PBE run on Pt3PdFe3 (R3) finished: net magnetic moment μ = 1.45 μ_B/atom